Relaxed structures from a DFT study of these cases:
- an O vacancy with added H near the interface of orthorhombic Hf0.5Zr0.5O2(100) on amorphous SiO2
- an O vacancy near the interface of orthorhombic Hf0.5Zr0.5O2(100) on amorphous SiO2

They can include metastable forms and reference structures, such as a clean host or a free molecule. Learned potentials proposed many of the starting structures, and made any amorphous part.

A periodic cell (HHf25O173Si37Zr25, charge +1), relaxed in r2SCAN:
261
Lattice="11.3069 0 0 0.0483 11.343 0 0 0 25.8547" pbc="T T T"
O 11.16 10.276 -0.001
O 2.885 5.954 0.15
O 6.795 1.031 0.169
O 4.946 7.628 0.229
O 7.255 8.837 0.226
O 5.064 4.127 0.321
O 0.355 6.799 0.295
O 2.397 10.907 0.343
Zr 2.417 1.813 0.933
Hf 1.101 4.974 0.903
Zr 9.108 4.227 0.988
Hf 3.542 9.277 1.021
Zr 11.293 8.61 1.183
Hf 10.453 0.556 1.294
Hf 5.999 2.731 1.299
Zr 4.682 5.796 1.266
Zr 6.822 10.67 1.255
Hf 8.23 7.435 1.386
O 4.26 1.638 1.727
O 8.79 10.704 1.728
O 10.879 3.576 1.767
O 6.611 6.213 1.853
O 1.849 8.437 1.873
O 0.865 1.129 2.406
O 2.046 3.446 2.395
O 5.296 10.103 2.396
O 7.726 3.307 2.48
O 8.889 5.645 2.585
O 9.921 7.937 2.555
O 6.452 1.033 2.741
O 3.251 5.609 2.663
O 4.143 7.954 2.654
O 11.011 10.279 2.655
O 0.694 6.061 2.905
O 7.467 8.69 2.949
O 5.31 4.039 2.962
O 2.976 10.785 2.966
O 9.742 1.55 3.155
Zr 4.563 0.524 3.585
Zr 0.351 2.946 3.584
Zr 2.43 7.335 3.617
Zr 7.046 5.153 3.658
Zr 9.235 9.699 3.718
H 10.135 1.034 3.88
Hf 3.473 4.108 4.015
Hf 10.318 6.312 4.02
Hf 5.627 8.622 3.955
Hf 1.248 10.9 3.954
Hf 7.785 1.865 4.088
O 3.473 2.011 4.42
O 10.335 4.242 4.482
O 5.814 6.557 4.458
O 1.226 8.824 4.465
O 8.078 11.132 4.516
O 0.448 1.329 4.96
O 9.563 8.11 5.049
O 5.043 10.372 5.018
O 7.24 3.608 5.103
O 2.758 5.838 5.12
O 1.692 3.588 5.212
O 8.486 5.839 5.214
O 6.154 1.327 5.343
O 3.93 8.111 5.251
O 10.689 10.428 5.251
O 9.137 2.026 5.726
O 4.674 4.275 5.715
O 0.2 6.551 5.698
O 6.957 8.837 5.658
O 2.449 11.113 5.685
Zr 2.304 1.827 6.281
Zr 9.106 4.1 6.309
Zr 4.567 6.382 6.297
Zr 0.064 8.668 6.265
Zr 6.841 10.896 6.299
Hf 10.337 0.662 6.645
Hf 8.119 7.445 6.594
Hf 3.633 9.711 6.612
Hf 5.841 2.919 6.707
Hf 1.372 5.162 6.664
O 10.95 3.995 7.144
O 6.43 6.245 7.097
O 1.915 8.588 7.114
O 4.118 1.763 7.176
O 8.665 10.858 7.174
O 0.817 1.158 7.571
O 9.893 7.977 7.634
O 7.629 3.455 7.736
O 3.147 5.684 7.698
O 5.393 10.257 7.657
O 8.78 5.715 7.841
O 11.022 10.249 7.825
O 1.988 3.422 7.936
O 4.27 8.01 7.851
O 6.513 1.188 7.984
O 0.75 6.285 8.336
O 7.506 8.583 8.311
O 9.757 1.78 8.413
O 5.23 3.977 8.431
O 3.051 10.845 8.36
Zr 6.947 5.25 8.933
Zr 2.502 7.461 8.892
Zr 9.206 9.758 8.905
Zr 4.739 0.664 8.981
Zr 0.177 2.916 8.962
Hf 10.212 6.449 9.189
Hf 1.211 10.848 9.151
Hf 5.695 8.728 9.298
Hf 7.921 1.957 9.374
Hf 3.412 4.065 9.375
O 1.193 8.793 9.639
O 5.688 6.635 9.675
O 10.303 4.381 9.818
O 3.521 1.994 9.991
O 8.276 11.303 9.966
O 0.632 1.243 10.099
O 9.604 8.182 10.234
O 2.716 5.855 10.265
O 5.142 10.487 10.263
O 7.294 3.734 10.426
O 8.41 6.006 10.407
O 10.708 10.412 10.372
O 3.888 8.232 10.533
O 6.181 1.483 10.64
O 1.6 3.572 10.641
O 7.026 8.978 10.927
O 11.306 6.573 11.023
O 9.162 2.232 11.148
O 4.653 4.325 11.061
O 2.246 10.858 11.12
Zr 2.175 1.572 11.536
Zr 9.039 4.31 11.517
Zr 4.444 6.434 11.464
Zr 0.14 8.697 11.464
Hf 9.995 0.437 11.688
Zr 6.74 10.987 11.698
Hf 8.239 7.591 11.848
Hf 1.224 5.296 11.877
Hf 5.898 3.075 12.141
O 6.382 6.416 12.155
O 1.844 8.247 12.276
Hf 3.361 9.543 12.322
O 10.866 4.013 12.528
O 0.269 1.505 12.611
O 8.465 11.134 12.604
O 3.009 5.824 12.853
O 9.893 8.214 12.889
O 3.477 0.989 12.972
O 8.777 5.842 13.01
O 10.977 10.357 12.962
O 5.183 10.406 13.106
O 6.088 1.292 13.151
O 7.448 3.845 13.244
O 4.614 7.785 13.181
O 1.89 3.281 13.302
Si 0.272 2.888 13.434
O 7.288 8.336 13.523
O 4.523 3.432 13.595
Si 6.106 7.282 13.574
Si 4.802 0.521 13.806
O 0.798 5.875 13.795
Si 10.341 9.301 14.04
Si 7.812 5.189 14.171
O 2.704 9.883 14.171
Si 2.279 6.134 14.348
Si 3.159 3.511 14.423
O 6.487 6.068 14.621
O 0.319 8.725 14.815
O 11.003 2.676 14.876
O 2.882 4.894 15.202
O 2.556 7.46 15.197
Si 1.886 8.94 15.185
O 9.209 9.606 15.151
O 4.773 0.676 15.428
O 2.876 2.349 15.515
O 8.684 4.994 15.509
O 0.36 0.278 15.958
Si 11.058 1.749 16.204
Si 4.124 1.829 16.407
O 9.538 7.347 16.451
O 9.517 1.545 16.637
O 5.076 3.153 16.567
Si 9.23 8.934 16.648
Si 9.421 5.764 16.748
O 1.807 9.554 16.697
O 10.817 4.996 17.048
Si 0.562 10.491 17.14
O 0.563 2.618 17.299
O 7.523 3.072 17.348
O 10.476 9.671 17.4
O 7.817 9.122 17.463
Si 6.064 3.582 17.781
O 3.722 1.368 17.915
Si 8.717 2.158 17.899
Si 11.114 3.797 18.117
O 8.661 5.573 18.145
O 6.124 5.156 18.186
O 0.876 11.331 18.486
O 8.092 0.943 18.743
O 9.771 3.087 18.722
Si 7.12 8.896 18.941
O 5.592 2.746 19.078
Si 7.368 5.792 19.056
O 5.504 9.049 19.21
O 0.72 4.317 19.316
Si 4.303 1.825 19.383
O 7.351 7.363 19.367
O 1.33 6.889 19.683
O 7.836 9.943 19.944
Si 8.478 0.056 20.034
Si 0.346 10.934 19.96
O 0.58 9.354 20.059
O 10.107 11.247 20.123
O 4.801 0.538 20.2
O 3.319 2.63 20.412
Si 1.209 5.42 20.357
O 3.115 8.738 20.42
O 7.506 5.007 20.459
Si 1.586 8.227 20.564
Si 4.721 8.78 20.625
O 2.672 5.08 20.926
O 1.077 0.416 21.092
O 5.121 4.31 21.248
O 8.021 0.858 21.333
Si 3.599 3.882 21.437
O 5.199 7.406 21.352
O 0.212 5.509 21.642
Si 6.628 4.556 21.739
O 5.103 9.905 21.734
Si 4.764 0.141 21.776
O 1.114 7.925 22.095
O 3.32 0.411 22.404
O 7.26 3.212 22.354
Si 1.742 0.629 22.525
Si 7.314 1.612 22.544
O 5.82 0.989 22.659
Si 0.475 6.607 22.807
O 6.529 5.736 22.855
Si 5.483 6.973 22.885
O 3.382 3.658 23.039
O 1.405 2.1 23.124
O 1.237 10.889 23.622
O 4.106 6.629 23.656
O 10.419 6.779 23.661
O 6.174 8.183 23.741
O 8.22 1.325 23.858
O 1.614 6.168 23.86
Si 2.502 2.824 24.109
Si 2.837 6.898 24.648
O 3.286 1.7 24.956
Si 10.198 6.476 25.247
O 2.666 8.429 25.154
Si 5.869 8.655 25.232
Si 1.12 11.095 25.196
Si 8.262 1.665 25.44
O 1.858 3.551 25.471
O 10.678 4.823 25.535
O 5.184 10.077 25.618
O 0.521 1.217 25.704
O 7.724 3.226 25.728
O 8.635 5.945 25.795
O 9.694 8.015 25.846

A periodic cell (HHf25O173Si37Zr25, charge +3), relaxed in HSE06:
261
Lattice="11.3069 0 0 0.0483 11.343 0 0 0 25.8547" pbc="T T T"
O 6.539 1.453 0.027
O 3.048 5.907 0.028
O 8.682 5.834 0.121
O 5.032 7.693 0.161
O 9.789 7.885 0.152
O 7.332 8.923 0.151
O 5.388 4.451 0.266
O 11.275 10.049 0.278
O 2.459 10.847 0.286
O 8.596 0.165 0.433
O 0.457 6.708 0.376
Hf 3.55 9.177 0.828
Hf 1.337 4.912 0.876
Zr 2.436 1.527 1.197
Zr 6.612 10.728 1.21
Hf 5.818 2.912 1.299
Zr 9.299 4.22 1.268
Zr 4.656 5.942 1.345
Hf 10.438 0.454 1.405
Hf 8.179 7.476 1.353
Zr 11.296 8.353 1.516
O 4.257 1.897 1.95
O 6.539 6.529 2.038
O 1.922 8.769 1.962
O 11.075 4.233 2.117
O 7.529 3.469 2.253
O 5.017 10.192 2.258
O 0.689 1.126 2.486
O 2.013 3.259 2.526
O 2.862 5.605 2.465
O 4.169 7.844 2.583
O 6.511 0.985 2.654
O 9.62 1.979 2.654
O 8.811 5.647 2.709
O 9.599 7.995 2.726
O 7.407 9.316 2.673
O 10.622 10.31 2.755
O 2.807 0.054 2.943
O 5.157 4.382 2.897
O 0.551 6.832 3.001
Zr 4.593 0.676 3.684
Zr 0.252 2.91 3.662
Zr 6.985 5.258 3.718
Zr 2.416 7.471 3.656
Hf 7.936 1.929 3.946
Hf 5.63 8.701 3.855
Hf 3.37 4.18 3.991
Hf 1.176 10.967 4.027
Hf 10.26 6.351 4.126
Zr 9.067 9.609 4.072
O 5.912 6.759 4.537
O 8.223 11.335 4.508
O 3.641 2.197 4.584
O 10.377 4.335 4.583
O 1.33 8.981 4.55
O 5.14 10.411 4.928
O 0.472 1.334 5.025
O 7.294 3.628 4.957
O 2.788 5.915 5.04
O 1.657 3.629 5.226
O 9.652 8.065 5.216
O 3.971 8.216 5.194
O 6.191 1.393 5.276
O 8.442 5.874 5.282
O 10.709 10.398 5.345
O 7.272 8.998 5.384
O 9.234 2.127 5.621
O 4.759 4.436 5.637
O 2.55 11.224 5.617
O 0.267 6.616 5.724
Zr 2.317 1.895 6.322
Zr 9.111 4.128 6.337
Zr 4.572 6.463 6.292
Zr 6.871 11.03 6.277
Zr 0.107 8.69 6.379
Hf 10.338 0.716 6.641
Hf 5.812 2.989 6.643
Hf 3.644 9.783 6.61
Hf 1.361 5.213 6.698
Hf 8.122 7.478 6.674
O 6.408 6.365 7.13
O 1.957 8.679 7.149
O 4.133 1.854 7.199
O 10.943 4.091 7.196
O 8.672 10.925 7.162
O 0.824 1.205 7.57
O 5.417 10.327 7.556
O 7.59 3.518 7.656
O 3.143 5.768 7.652
O 9.903 8.02 7.701
O 4.279 8.079 7.836
O 6.527 1.242 7.931
O 1.993 3.472 7.937
O 8.756 5.771 7.87
O 11.02 10.301 7.866
O 7.493 8.691 8.244
O 0.767 6.365 8.343
O 3.073 10.927 8.328
O 9.752 1.873 8.355
O 5.227 4.046 8.387
Zr 6.931 5.274 8.944
Zr 2.527 7.502 8.919
Zr 9.226 9.802 8.926
Zr 4.766 0.722 8.962
Zr 0.191 2.952 8.976
Hf 10.221 6.471 9.229
Hf 1.24 10.874 9.179
Hf 5.707 8.756 9.298
Hf 7.933 1.981 9.362
Hf 3.432 4.082 9.395
O 5.713 6.678 9.682
O 1.211 8.825 9.65
O 10.33 4.412 9.839
O 8.251 0 9.944
O 3.552 2.026 10.001
O 0.653 1.28 10.085
O 2.744 5.885 10.249
O 9.595 8.22 10.244
O 5.191 10.531 10.184
O 7.321 3.755 10.381
O 8.422 6.019 10.421
O 10.72 10.442 10.392
O 3.905 8.263 10.53
O 6.197 1.508 10.606
O 1.62 3.598 10.625
O 7.04 9.008 10.903
O 4.687 4.369 11.039
O 11.321 6.61 11.025
O 9.174 2.253 11.121
O 2.261 10.889 11.116
Zr 2.182 1.592 11.534
Zr 9.043 4.322 11.521
Zr 4.452 6.47 11.468
Zr 0.125 8.721 11.475
Hf 9.988 0.456 11.712
Zr 6.728 11.007 11.68
Hf 1.229 5.316 11.885
Hf 8.233 7.605 11.863
Hf 5.9 3.091 12.134
O 6.376 6.439 12.156
O 1.824 8.275 12.274
Hf 3.329 9.558 12.383
O 10.871 4.023 12.527
O 0.284 1.523 12.591
O 8.434 11.169 12.581
O 3.014 5.857 12.839
O 9.905 8.208 12.887
O 3.457 0.981 12.965
O 8.777 5.846 13.007
O 10.939 10.361 12.982
O 6.065 1.301 13.119
O 5.176 10.425 13.066
O 7.453 3.86 13.209
O 4.614 7.799 13.184
O 1.91 3.301 13.261
Si 0.298 2.902 13.424
O 7.278 8.353 13.512
O 4.525 3.433 13.564
Si 6.106 7.294 13.582
Si 4.789 0.529 13.792
O 0.819 5.871 13.794
Si 10.339 9.279 14.059
Si 7.816 5.189 14.168
O 2.697 9.88 14.223
Si 3.168 3.516 14.403
Si 2.295 6.143 14.35
O 6.501 6.078 14.615
O 0.325 8.72 14.821
O 11.098 2.663 14.877
O 2.913 4.898 15.179
O 2.555 7.459 15.215
Si 1.876 8.935 15.239
O 9.198 9.524 15.167
O 4.741 0.657 15.41
O 2.863 2.349 15.474
O 8.68 4.943 15.497
O 0.33 0.237 16.017
Si 11.074 1.733 16.199
Si 4.066 1.787 16.399
O 9.503 1.609 16.528
O 9.549 7.26 16.486
O 5.043 3.073 16.614
Si 9.221 8.842 16.658
Si 9.404 5.679 16.769
O 1.769 9.533 16.752
O 10.791 4.914 17.104
Si 0.51 10.453 17.2
O 0.564 2.562 17.329
O 7.463 2.912 17.449
O 7.792 8.998 17.442
O 10.439 9.603 17.423
O 3.586 1.326 17.883
Si 8.733 2.046 17.871
Si 6.009 3.429 17.862
O 8.594 5.441 18.126
Si 11.089 3.709 18.161
O 6.064 4.997 18.277
O 8.276 0.699 18.614
O 0.75 11.285 18.57
O 9.754 2.967 18.739
Si 7.1 8.757 18.908
O 5.503 2.548 19.122
Si 7.334 5.658 19.075
O 5.484 8.918 19.15
Si 4.153 1.7 19.376
O 0.674 4.199 19.391
O 7.334 7.233 19.357
O 1.326 6.742 19.744
O 7.8 9.806 19.921
Si 8.529 11.237 19.986
O 4.488 0.333 20.147
O 0.642 9.251 20.061
Si 0.309 10.813 20.051
O 10.067 11.032 20.337
Si 1.168 5.289 20.435
O 3.26 2.523 20.472
O 7.488 4.871 20.484
O 3.135 8.549 20.454
Si 1.592 8.094 20.59
Si 4.739 8.642 20.575
O 7.88 0.833 21.137
O 2.6 4.929 21.072
O 1.029 0.293 21.203
O 5.091 4.183 21.326
O 5.306 7.297 21.289
Si 3.569 3.74 21.521
O 0.141 5.424 21.698
O 5.117 9.776 21.679
Si 4.67 11.313 21.717
Si 6.611 4.439 21.764
O 1.084 7.832 22.123
Si 7.178 1.479 22.39
O 7.236 3.092 22.428
O 3.254 0.106 22.539
O 5.67 0.933 22.491
Si 1.689 0.415 22.646
Si 0.445 6.525 22.843
Si 5.564 6.904 22.825
O 6.566 5.636 22.867
O 3.396 3.457 23.126
O 1.47 1.86 23.345
O 4.15 6.618 23.541
O 8.03 0.974 23.709
O 6.263 8.123 23.677
O 1.092 10.702 23.725
O 10.437 6.696 23.775
O 1.628 6.069 23.853
Si 2.573 2.651 24.259
Si 2.893 6.816 24.522
H 9.484 2.981 24.784
O 2.702 8.334 25.063
Si 5.978 8.677 25.131
Si 8.008 1.288 25.252
O 3.415 1.696 25.251
Si 1.054 10.915 25.3
Si 10.275 6.358 25.356
O 8.956 2.646 25.528
O 1.842 3.444 25.531
O 5.286 10.124 25.506
O 10.712 4.714 25.595
O 0.454 1.05 25.815

A periodic cell (HHf25O173Si37Zr25, charge +1), relaxed in HSE06:
261
Lattice="11.3069 0 0 0.0483 11.343 0 0 0 25.8547" pbc="T T T"
O 0.253 1.404 0.046
O 0.224 9.961 0.138
O 0.51 6.832 0.165
O 4.8 7.863 0.235
O 9.784 7.955 0.167
O 5.146 4.306 0.267
O 7.257 8.871 0.322
O 2.605 10.814 0.268
Zr 2.321 1.685 0.926
Zr 9.202 4.212 0.936
Hf 1.188 5.035 0.927
Zr 6.978 10.943 1.054
Zr 4.626 5.947 1.221
Hf 10.386 0.231 1.299
Hf 5.775 2.824 1.342
Hf 8.223 7.422 1.44
Hf 3.817 9.523 1.391
Zr 0.119 8.323 1.465
O 4.173 1.647 1.818
O 6.537 6.271 1.822
O 2.091 8.516 1.846
O 10.966 3.913 1.871
O 8.711 10.503 1.957
O 7.597 3.402 2.219
O 0.906 0.909 2.359
O 5.542 10.133 2.412
O 1.983 3.272 2.458
O 3.046 5.551 2.458
O 6.522 1.079 2.624
O 8.836 5.632 2.614
O 4.28 7.879 2.733
O 9.867 7.885 2.678
O 11.004 10.128 2.719
O 9.735 1.633 2.777
O 0.661 6.445 2.799
O 5.206 4.128 2.943
O 3.136 10.726 3.016
O 7.539 8.443 3.154
Zr 0.213 2.765 3.514
Zr 7.031 5.135 3.596
Zr 2.494 7.34 3.633
Zr 4.722 0.548 3.659
Zr 9.216 9.621 3.817
Hf 7.998 1.812 3.927
Hf 3.379 4.047 3.95
Hf 10.277 6.284 4.043
Hf 5.744 8.573 4.034
Hf 1.27 10.841 3.956
O 3.557 1.98 4.454
O 10.392 4.214 4.468
O 5.859 6.517 4.516
O 1.304 8.779 4.464
O 8.12 11.15 4.536
O 0.51 1.231 4.937
O 7.333 3.537 4.93
O 2.783 5.78 5.017
O 5.094 10.346 5.039
O 9.602 8.034 5.141
O 1.683 3.511 5.209
O 8.498 5.787 5.236
O 6.186 1.304 5.254
O 3.968 8.06 5.29
O 10.758 10.331 5.274
O 9.237 2.012 5.629
O 4.688 4.245 5.66
O 0.254 6.515 5.664
O 7.032 8.86 5.72
O 2.496 11.074 5.67
Zr 2.316 1.774 6.253
Zr 9.115 4.047 6.266
Zr 4.589 6.308 6.28
Zr 0.095 8.599 6.292
Zr 6.867 10.919 6.303
Hf 10.368 0.606 6.59
Hf 5.833 2.881 6.625
Hf 1.365 5.098 6.634
Hf 8.143 7.399 6.631
Hf 3.666 9.672 6.621
O 10.942 3.99 7.144
O 6.427 6.238 7.114
O 1.933 8.575 7.128
O 4.138 1.74 7.163
O 8.691 10.84 7.173
O 0.82 1.128 7.536
O 7.614 3.429 7.643
O 3.132 5.656 7.64
O 9.922 7.941 7.666
O 5.422 10.231 7.652
O 11.037 10.211 7.826
O 6.527 1.157 7.936
O 1.983 3.383 7.929
O 8.776 5.677 7.854
O 4.271 7.978 7.875
O 0.758 6.262 8.31
O 7.541 8.553 8.341
O 3.073 10.836 8.347
O 9.764 1.779 8.357
O 5.237 3.959 8.382
Zr 0.177 2.875 8.932
Zr 6.941 5.21 8.909
Zr 2.501 7.416 8.876
Zr 9.235 9.724 8.896
Zr 4.753 0.636 8.957
Hf 1.232 10.802 9.145
Hf 10.223 6.406 9.194
Hf 7.939 1.917 9.335
Hf 5.71 8.695 9.291
Hf 3.424 4.015 9.351
O 5.715 6.602 9.677
O 1.218 8.756 9.652
O 10.335 4.347 9.826
O 3.545 1.96 9.985
O 8.316 11.281 9.954
O 0.653 1.213 10.061
O 2.737 5.813 10.231
O 9.609 8.153 10.245
O 5.167 10.467 10.231
O 7.316 3.696 10.377
O 8.424 5.964 10.408
O 10.726 10.375 10.365
O 3.897 8.193 10.54
O 6.201 1.451 10.602
O 1.622 3.528 10.637
O 7.026 8.965 10.942
O 4.676 4.307 11.023
O 11.329 6.55 11.011
O 9.171 2.208 11.109
O 2.27 10.842 11.108
Zr 4.451 6.404 11.438
Zr 2.169 1.541 11.512
Zr 9.04 4.274 11.495
Zr 0.124 8.664 11.459
Hf 9.972 0.404 11.665
Zr 6.725 10.964 11.678
Hf 8.233 7.559 11.845
Hf 1.222 5.247 11.863
Hf 5.897 3.051 12.107
O 6.376 6.397 12.143
O 1.814 8.248 12.292
Hf 3.346 9.5 12.328
O 10.85 3.982 12.527
O 0.267 1.481 12.574
O 8.437 11.135 12.585
O 2.995 5.82 12.818
O 9.887 8.188 12.897
O 10.945 10.334 12.948
O 3.449 0.99 12.97
O 8.77 5.806 12.997
O 6.061 1.276 13.113
O 5.16 10.404 13.08
O 7.441 3.823 13.218
O 4.606 7.754 13.168
O 1.852 3.265 13.32
Si 0.241 2.844 13.428
O 4.504 3.423 13.545
O 7.282 8.295 13.527
Si 6.095 7.253 13.562
Si 4.778 0.515 13.781
O 0.798 5.854 13.77
Si 10.325 9.287 14.039
Si 7.796 5.167 14.152
O 2.703 9.868 14.184
Si 2.272 6.138 14.318
Si 3.154 3.516 14.392
O 6.461 6.03 14.598
O 10.892 2.588 14.836
O 0.302 8.738 14.832
O 2.901 4.906 15.164
O 2.521 7.455 15.194
Si 1.869 8.945 15.198
O 9.203 9.614 15.157
O 4.772 0.682 15.404
O 2.894 2.374 15.505
O 8.643 5.009 15.514
O 0.32 0.289 15.999
Si 10.988 1.746 16.219
Si 4.136 1.838 16.382
O 9.457 7.375 16.483
O 5.113 3.137 16.566
Si 9.213 8.972 16.663
O 1.788 9.577 16.71
O 9.484 1.523 16.768
Si 9.359 5.79 16.758
O 10.772 5.055 17.049
O 0.522 2.674 17.236
Si 0.547 10.509 17.176
O 10.472 9.674 17.419
O 7.52 3.073 17.455
O 7.822 9.227 17.502
Si 6.045 3.585 17.814
O 3.692 1.386 17.88
Si 8.724 2.194 18.03
Si 11.113 3.849 18.086
O 6.084 5.164 18.211
O 8.608 5.58 18.16
O 0.782 0.034 18.524
O 9.805 3.153 18.766
O 8.113 1.075 19.008
Si 7.12 8.97 18.966
O 5.523 2.759 19.096
Si 7.319 5.836 19.066
O 5.503 9.129 19.225
O 0.772 4.351 19.251
O 7.328 7.417 19.326
Si 4.224 1.846 19.358
O 1.361 6.907 19.651
O 0.636 9.375 20.005
O 7.804 10 20.017
Si 0.35 10.944 20.008
Si 8.491 0.081 20.22
O 4.654 0.543 20.186
O 10.11 11.2 20.225
Si 1.19 5.447 20.322
O 3.242 2.664 20.374
O 7.42 5.096 20.499
Si 1.595 8.233 20.545
O 3.135 8.713 20.465
Si 4.737 8.835 20.638
O 2.62 5.099 20.964
O 1.042 0.379 21.204
O 5.067 4.279 21.311
Si 3.533 3.875 21.434
O 5.31 7.498 21.357
O 0.116 5.554 21.546
O 8.133 0.784 21.629
Si 4.685 0.192 21.766
Si 6.569 4.591 21.775
O 5.06 9.965 21.759
O 1.031 7.949 22.047
O 7.267 3.251 22.351
O 3.28 0.455 22.476
O 5.751 1.083 22.575
Si 1.696 0.544 22.656
Si 7.264 1.657 22.672
Si 0.388 6.621 22.738
O 6.428 5.756 22.91
Si 5.489 7.078 22.905
O 3.259 3.596 23.014
O 1.307 1.977 23.338
O 4.03 6.895 23.567
O 1.587 6.135 23.701
O 10.389 6.828 23.665
O 1.279 10.731 23.69
O 6.207 8.227 23.821
Si 2.487 2.791 24.169
Si 2.708 6.982 24.494
O 2.305 8.563 24.812
Si 7.961 1.578 24.935
H 0.094 1.667 24.987
O 3.319 1.718 25.02
Si 1.597 10.026 25.096
Si 10.244 6.496 25.265
Si 5.894 8.761 25.294
O 8.647 2.947 25.391
O 1.878 3.544 25.529
O 10.766 4.891 25.529
O 5.328 10.248 25.641
O 8.768 0.352 25.67
O 8.666 5.926 25.809
O 2.923 6.098 25.841
O 6.562 1.427 25.852
